Computed values

- Ir(111)-(2×2) with 0.25 ML of O in fcc sites, C atom (in C4H10AlO; bonded to 3 H and Al) of reacted AlMe2(OiPr) (split into C4H10AlO (on Ir and O) and CH3 (on O)), adsorbed at a surface density of 0.98 × 10¹⁴ per cm²: r2SCAN ΔSCF on r2SCAN+rVV10 geometries (remark: not checked against measurements; other products may be lower) C 1s binding energy plus adsorbate-free surface work function, minus the 1s binding energy of C bonded to 3 H and Al in gaseous dimethylaluminium isopropoxide -0.84 eV, initial-state part of the C 1s shift (relative to C bonded to 3 H and Al in gaseous AlMe2(OiPr), after adding the adsorbate-free surface's work function) 0.98 eV, final-state (screening) part of the C 1s shift (relative to C bonded to 3 H and Al in gaseous AlMe2(OiPr), after adding the adsorbate-free surface's work function) -1.82 eV
- SiO2 on (001) silicon (model 2), Si dangling bond (backed by three Si, a model of the Pb1 centre) near the interface, 1.1 Å into the Si from interface 2, total charge +1, reaction: Si-H + H in a bond of the channel → bare Si + H2: HISS (remark: one path at one site in one model; an end point may not be fully relaxed; the same calculation in HSE06 missed its lab check) reactant-state energy measured from the separated neutral dangling bond, H2 in vacuum and a hole at the valence band maximum of silicon -0.59 eV, transition-state energy relative to the isolated neutral dangling bond, gas-phase H2 and a hole at the Si valence-band maximum 0.44 eV, E_final − [E(isolated DB⁰) + E(H2, gas) + E(h⁺ at Si VBM)] 0.00 eV
- (2×1) reconstruction of clean Si(001), band of the Si-H stretch of SiH3 bonded to C (the higher in wavenumber of 2 such; one mode per cell) at the reacting site after the step SiH4(g) → SiH3* + H* (at the two atoms of one dimer (bare Si and bare C)), 2.4 nm² supercell: r2SCAN+rVV10 (remark: the structure has an imaginary mode, so may not be a minimum; the product may have lower forms) average length of the stretching bonds 1.481 Å, Cartesian spring constant between the bonded atoms along the internuclear axis 16.8 eV/Å²
- α-PbO2 form of TiO2 co-doped on the Ti sublattice with 1 Ga and 1 P per 8 formula units, lowest-energy config. found, stress σ = 0: LDA (remark: the same calculation in r2SCAN+rVV10 missed its lab check; the α-PbO2-type cell is partly reconstructed; these methods wrongly put other TiO2 phases below rutile; the α-PbO2-type cell's phonons weren't tested) total energy referenced to the rutile polymorph 31.2 meV per formula unit
- gallium(III) arsenide (GaAs) (space group F-43m), ISF lying in the (111) plane, 2% in-plane biaxial tension (strain), periodic images 45 Å apart: r2SCAN (remark: not checked against measurements; a shift away from the gap comes only from the repetition) computed bandgap narrowing -0.015 eV, ΔEv relative to the perfect crystal -0.005 eV, CBM shift relative to the perfect crystal 0.010 eV
- indium interstitial in methylated silica glass (SiCOH) with two methyls per three silicon atoms, charge state 0, averaged over the lowest-energy site in each cell: r2SCAN (remark: this method missed its lab check; the glass is a bond-switching model) dNN of In 2.94 Å
- Cu(111) (clean surface), O atom (in C5CrO5; bonded to C; one of 5 alike) of reacted Cr(CO)6 (split into C5CrO5 (on Cu) and CO (on Cu)), adsorbed at a surface density of 1.14 × 10¹⁴ per cm²: r2SCAN ΔSCF on r2SCAN+rVV10 geometries (remark: its lab check passed, but had no case like this; other products may be lower) BE(O 1s) relative to the Fermi edge with single-line experimental calibration 532.19 eV
- bare Ru(0001) slab, reaction [C2H5O]* + MoO2Cl2 → Cl* + [C2H5O]MoO2Cl* at a full inhibitor layer of ethanol (bound by EtOH → C2H5O* + ½ H2; 5.7 per nm²), less one molecule per cell,, 1.57 nm² surface unit cell: optB88-vdW//r2SCAN+rVV10 (remark: not checked against measurements) energy of the adsorbed products relative to the separated reactants -2.12 eV, overall reaction energy, separated reactants to separated products -0.36 eV